{"compound": "rhombohedral Li₃AgBr₄", "space_group": "R-3m", "method": "DFT-PBEsol", "remark": "doubtful", "orientationally averaged effective hole mass (harmonic average) [m0]": 1.377}
{"compound": "trigonal BaCaRe₂H₁₈", "space_group": "P-3m1", "method": "DFT-PBE", "orientationally averaged effective hole mass (harmonic average) [m0]": 0.668}
{"compound": "Zn2HfSnO6", "space_group": "R3", "method": "DFT-PBEsol", "remark": "doubtful", "orientationally averaged effective hole mass (harmonic average) [m0]": 3.707}
{"compound": "monoclinic BaCa₇Zn₄S₁₂", "space_group": "Pm", "method": "revTPSS", "orientationally averaged effective hole mass (harmonic average) [m0]": 0.734}
{"compound": "TlSe-type KInS₂", "space_group": "I4/mcm", "method": "DFT-PBEsol", "orientationally averaged effective hole mass (harmonic average) [m0]": 0.978, "Hill-averaged shear modulus GH [GPa]": 15.34, "modulus of elasticity (Hill average) [GPa]": 38.53, "C11 [GPa]": 47.86, "C12 [GPa]": 10.88}
{"compound": "tetragonal Mg₂CdZnO₄", "space_group": "P4mm", "method": "AM05", "orientationally averaged effective hole mass (harmonic average) [m0]": 0.724}
{"compound": "orthorhombic ClF₃", "space_group": "Cmc2₁", "method": "r²SCAN+rVV10", "remark": "doubtful: it relaxed to a cell whose proportions differ from the given one's by over 8%", "orientationally averaged effective hole mass (harmonic average) [m0]": 3.326}
{"compound": "Hf2SnGeO8", "space_group": "Cmmm", "method": "mBJ", "orientationally averaged effective hole mass (harmonic average) [m0]": 2.148}
{"compound": "CO2", "space_group": "P6222", "system": "at 12 GPa", "method": "mBJ", "remark": "doubtful", "orientationally averaged effective hole mass (harmonic average) [m0]": 1.814}
{"compound": "orthorhombic Ga₆P₂AsSb₃", "space_group": "Pmm2", "method": "RPBE", "remark": "doubtful: the gap is so narrow that the bands may be inverted", "orientationally averaged effective hole mass (harmonic average) [m0]": 0.072}
{"compound": "alpha-Ga₂O₃", "method": "optB88-vdW", "orientationally averaged effective hole mass (harmonic average) [m0]": 1.398}
{"compound": "orthorhombic LaScO3", "space_group": "Pnma", "system": "-1% biaxial strain in the (001) plane", "method": "DFT-PBEsol", "orientationally averaged effective hole mass (harmonic average) [m0]": 0.989, "E_strained − E_unstrained [meV per atom]": 2.388, "direction-averaged in-plane stress σip (positive for tension) [GPa]": -2.730}
{"compound": "trigonal BaLi₂S₂", "space_group": "P-3m1", "method": "DFT-PBE", "orientationally averaged effective hole mass (harmonic average) [m0]": 0.676}
{"compound": "Ba4PdO6", "space_group": "R-3c", "system": "+2.4% biaxial strain in the (10-10) plane", "method": "LAK", "orientationally averaged effective hole mass (harmonic average) [m0]": 1.530, "E_strained − E_unstrained [meV per atom]": 8.527, "direction-averaged in-plane stress σip (positive for tension) [GPa]": 3.292}
{"compound": "hexagonal NaZnP", "space_group": "P6₃mc", "method": "DFT-PBEsol", "orientationally averaged effective hole mass (harmonic average) [m0]": 0.208, "Hill-averaged shear modulus GH [GPa]": 17.97, "modulus of elasticity (Hill average) [GPa]": 47.14, "C11 [GPa]": 129.6, "C12 [GPa]": 40.58}
{"compound": "trigonal ordered In₀.₂₅Ga₀.₇₅N", "space_group": "P3m1", "method": "DFT-r2SCAN", "orientationally averaged effective hole mass (harmonic average) [m0]": 0.469}
{"compound": "rhombohedral In₂Al₂P₃As", "space_group": "R3m", "method": "DFT-PBE", "orientationally averaged effective hole mass (harmonic average) [m0]": 0.210}
{"compound": "cubic perovskite LiNbO₃", "method": "mBJ", "remark": "doubtful", "orientationally averaged effective hole mass (harmonic average) [m0]": 1.843}
{"compound": "Hf3TiS8", "space_group": "P-4m2", "system": "on the lattice of Hf3ZrS8", "method": "vdW-DF-C09", "orientationally averaged effective hole mass (harmonic average) [m0]": 0.298}
{"compound": "trigonal Sr₃PbTi₂O₉", "space_group": "P-3m1", "method": "DFT (LDA)", "orientationally averaged effective hole mass (harmonic average) [m0]": 1.108}
{"compound": "PbS", "system": "sheet", "method": "DFT-r2SCAN", "orientationally averaged effective hole mass (harmonic average) [m0]": 0.193}
{"compound": "orthorhombic SrIn₂Se₄", "space_group": "Cccm", "method": "DFT-r2SCAN", "orientationally averaged effective hole mass (harmonic average) [m0]": 0.707}
{"compound": "TiSiO4", "space_group": "I41md", "system": "+1.5% biaxial strain in the (100) plane", "method": "GLLB-SC", "orientationally averaged effective hole mass (harmonic average) [m0]": 1.810}
{"compound": "LaLuTaNbO8", "space_group": "P2", "system": "-1% biaxial strain in the (010) plane", "method": "DFT-PBEsol", "orientationally averaged effective hole mass (harmonic average) [m0]": 1.932, "E_strained − E_unstrained [meV per atom]": 2.718, "direction-averaged in-plane stress σip (positive for tension) [GPa]": -3.256}
{"compound": "Cs2SnBr3I3", "space_group": "R3m", "system": "-1% biaxial strain in the (11-20) plane", "method": "DFT-r2SCAN", "orientationally averaged effective hole mass (harmonic average) [m0]": 0.837, "E_strained − E_unstrained [meV per atom]": 0.665, "direction-averaged in-plane stress σip (positive for tension) [GPa]": -0.221}
{"compound": "trigonal ordered Na₁.₅Li₁.₅Sb", "space_group": "P3m1", "system": "on the lattice of Na3Li3As2", "method": "RPBE", "orientationally averaged effective hole mass (harmonic average) [m0]": 0.382}
{"compound": "monoclinic ordered Sn₀.₁₂₅Ge₀.₈₇₅Se", "space_group": "Cm", "system": "+2.4% biaxial strain in the (001) plane, other dimensions held", "method": "GLLB-SC", "orientationally averaged effective hole mass (harmonic average) [m0]": 1.461}
{"compound": "monoclinic Cs₂BiSbO₄", "space_group": "C2", "method": "DFT-r2SCAN", "orientationally averaged effective hole mass (harmonic average) [m0]": 3.374}
{"compound": "orthorhombic BaSrSnZrO₆", "space_group": "Pmmm", "method": "DFT-PBE", "remark": "doubtful", "orientationally averaged effective hole mass (harmonic average) [m0]": 1.153}
{"compound": "trigonal Cu₂InGaO₄", "space_group": "P-3m1", "method": "DFT-r2SCAN", "remark": "doubtful", "orientationally averaged effective hole mass (harmonic average) [m0]": 3.083}
{"compound": "rhombohedral ordered Sn₀.₁₂₅Si₀.₈₇₅C", "space_group": "R3m", "system": "+2.4% shear strain between [0001] and [1-100]", "method": "GFN1-xTB (tight binding)", "orientationally averaged effective hole mass (harmonic average) [m0]": 1.371}
{"compound": "tetragonal Li₂PbGeS₄", "space_group": "I-4", "system": "-3% biaxial strain in the (001) plane, other dimensions held", "method": "PBE+D3(BJ)", "orientationally averaged effective hole mass (harmonic average) [m0]": 0.905}